Simulation summary

Formula	Symmetry	Case	Functional	Remark	Result
bcc Mo(110) / about 7 Å of melt-quenched MoO2 / hcp Ru(0001) junction	-	the lowest in energy of 3 small samples, listed from the bottom up, matched at 14:15 surface cells, strained by up to 1.4%, each crystal's close-packed rows turned from the last one's by 11°	PBEsol	the same calculation in r2SCAN missed its lab check; a learned potential made the glass; the film has reacted with the leads	rigid work of separation at the weakest rigid cut 2.26 J/m²; relaxed work of separation at the weakest unrelaxed cut 0.88 J/m²; unrelaxed separation work between the underlying Mo and the MoO2 8.19 J/m²; rigid work of adhesion of the MoO2/top Ru interface 5.15 J/m²
melt-quenched TaN film of about 10 Å thickness between two fcc Ir(111) crystals	-	most stable of 3 small sampled cells, bottom-to-top order, close-packed rows aligned, the two electrodes aligned	PBEsol	the same calculation in r2SCAN missed its lab check; a learned potential made the glass; the film is partly ordered	rigid work of separation at the weakest rigid cut 4.09 J/m²; relaxed work of separation at the weakest unrelaxed cut 3.90 J/m²; unrelaxed separation work between the underlying Ir and the TaN 6.82 J/m²; rigid work of adhesion of the TaN/top Ir interface 6.88 J/m²
melt-quenched W2C film of about 10 Å thickness between two fcc Rh(111) crystals	-	most stable of 3 small sampled cells, bottom-to-top order, close-packed rows aligned, the two electrodes aligned	PBEsol	the same calculation in r2SCAN missed its lab check; a learned potential made the glass	rigid work of separation at the weakest rigid cut 4.11 J/m²; relaxed work of separation at the weakest unrelaxed cut 3.57 J/m²; unrelaxed separation work between the underlying Rh and the W2C 5.77 J/m²; rigid work of adhesion of the W2C/top Rh interface 5.62 J/m²
CsCl-type RuAl(110) / about 10 Å of melt-quenched Ta3SiN2 / CsCl-type RuAl(110) junction	-	min. energy over 3 small samples, stack read from bottom to top, orientation relationship: close-packed rows parallel	r²SCAN	this method missed its lab check; a learned potential made the glass; it has moments that may be an artifact	rigid work of separation at the weakest rigid cut 4.35 J/m²; relaxed work of separation at the weakest unrelaxed cut 4.27 J/m²; rigid work of separation (between the lower RuAl and the Ta3SiN2) 4.54 J/m²; rigid work of separation (between the Ta3SiN2 and the upper RuAl) 4.47 J/m²
hcp Ru(0001) / about 10 Å of melt-quenched Ti3SiN4 / hcp Ru(0001) junction	-	mean of 3 small samples, listed from the bottom up, close-packed rows parallel	r²SCAN	this method missed its lab check; a learned potential made the glass	rigid work of separation at the weakest rigid cut 4.08 J/m²; relaxed work of separation at the weakest unrelaxed cut 2.58 J/m²
ZrC	Fm-3m, no. 225	cleavage on the (111) plane, split across an interplanar gap of 1.36 Å, exposing zirconium on one face and carbon on the opposite face	r2SCAN+rVV10 on r2SCAN geometries	not checked against measurements; r2SCAN probably overstates the clean faces' magnetism	sum of the unrelaxed surface energies of the two cleavage faces (γ1 + γ2) 10.94 J/m²; maximum traction under rigid separation (estimated at the r2SCAN peak-traction opening) 67.9 GPa
melt-quenched Ti2ON film of about 10 Å thickness between two fcc Cu(111) crystals	-	most stable of 3 small sampled cells, bottom-to-top order, close-packed rows aligned, the two electrodes aligned	PBEsol	the same calculation in r2SCAN missed its lab check; a learned potential made the glass	rigid work of separation at the weakest rigid cut 2.88 J/m²; relaxed work of separation at the weakest unrelaxed cut 1.81 J/m²; unrelaxed separation work between the underlying Cu and the Ti2ON 2.88 J/m²; rigid work of adhesion of the Ti2ON/top Cu interface 2.99 J/m²
L12 Al3Sc(111) / about 10 Å of melt-quenched TiN / L12 Al3Sc(111) junction	-	mean of 3 small samples, listed from the bottom up, close-packed rows parallel, the two leads twinned	r²SCAN	this method missed its lab check; a learned potential made the glass; the film has reacted with the leads; it has moments that may be an artifact	rigid work of separation at the weakest rigid cut 2.50 J/m²
hcp Ru(0001) / about 10 Å of melt-quenched Ta3SiN2 / hcp Ru(0001) junction	-	min. energy over 3 small samples, stack read from bottom to top, orientation relationship: close-packed rows parallel	r²SCAN	this method missed its lab check; a learned potential made the glass	rigid work of separation at the weakest rigid cut 4.68 J/m²; relaxed work of separation at the weakest unrelaxed cut 4.27 J/m²; unrelaxed separation work between the underlying Ru and the Ta3SiN2 4.68 J/m²; rigid work of adhesion of the Ta3SiN2/top Ru interface 5.14 J/m²
the fcc Cu(111) / about 10 Å of melt-quenched Ta2ON / fcc Cu(111) junction	-	the lowest in energy of 3 small samples, listed from the bottom up, close-packed rows parallel, the two leads twinned	RPBE	the same calculation in r2SCAN missed its lab check; a learned potential made the glass	rigid work of separation at the weakest rigid cut 2.06 J/m²; relaxed work of separation at the weakest unrelaxed cut 1.82 J/m²; unrelaxed separation work between the underlying Cu and the Ta2ON 2.71 J/m²; rigid work of adhesion of the Ta2ON/top Cu interface 3.56 J/m²
body-centred cubic Mo(110) / melt-quenched Ta2ON / body-centred cubic Mo(110) structure with a Ta2ON thickness near 10 Å	-	min. energy over 3 small samples, stack read from bottom to top, orientation relationship: close-packed rows parallel	PBEsol	the same calculation in r2SCAN missed its lab check; a learned potential made the glass; the film is partly ordered	rigid work of separation at the weakest rigid cut 4.14 J/m²; relaxed work of separation at the weakest unrelaxed cut 1.89 J/m²; unrelaxed separation work between the underlying Mo and the Ta2ON 6.05 J/m²; rigid work of adhesion of the Ta2ON/top Mo interface 5.72 J/m²
LiNbO3	R3c	cleavage on the (11-20) plane, LiNbO3-type structure, a corrugated cut whose sides interlock by 0.73 Å, with O outermost on both sides	r2SCAN+rVV10 on r2SCAN geometries	not checked against measurements; this cut was chosen for its relaxed work, and a flat one may break fewer bonds	sum of the unrelaxed surface energies of the two cleavage faces (γ1 + γ2) 4.46 J/m²; maximum traction under rigid separation (estimated at the r2SCAN peak-traction opening) 28.1 GPa